Simulation summary

α-cristobalite SiO2(101) surface with 2.4 OSi(CH3)3 and 2.4 OH groups per nm², surface O atom (bonded to H and Si, and to Si of the adsorbate; 3.2 Å below the adsorbate-free surface's top heavy atom) beside intact adsorbed SiF2, surface coverage 0.61 nm⁻²
functional: r2SCAN+rVV10
remark: one of several forms of this termination; at best metastable, as a reacted form is lower
r(O-H): 0.97 angstrom
r(O-Si): 1.68 angstrom
bond length between surface O and adsorbate Si: 2.10 angstrom